DFT results

When the dissociation of adsorbed CCHCC into adsorbed CCCC and H on the Al/Ru-terminated RuAl(110) surface is calculated with rev-vdW-DF2, the C-H distance in the transition state (breaking bond) is 1.51 Å, the magnitude of the transition state's imaginary frequency (rigid slab) is 934 cm-1, the net Bader charge on the adsorbate in the transition state is -1.96 e and the zero-point correction to the forward barrier is -0.15 eV.
We ran HSE06 on r2SCAN geometries on an O atom (bonded to 1 In and 2 Ga at 1.85 to 2.24 Å) in amorphous In-Ga-Zn-O (In:Ga:Zn = 1:1:2) (non-defective cell, melt-quench realization 7) (remark: such values missed their lab check; a learned potential made the glass) and found that its quadrupole coupling C_Q of ¹⁷O is 4.53 MHz.
When an individual Sb atom on an uncovered MgO(100) substrate is calculated with r2SCAN+rVV10 (remark: not checked against measurements), the adsorption energy from the free atom (negative if bound) is -0.679 eV.
We ran HSE06 hybrid DFT on an O vacancy with added H near the interface of Al2O3 on GaN(0001) (4.8 Å into the amorphous Al2O3 from interface 1, the Ga face, (0001), of GaN against Al2O3) (remark: one site in one model; one charge is only metastable; the glass itself may hold the carrier; this method missed its lab check) and found that its transition level above valence band of GaN (+1/0) is 3.89 eV.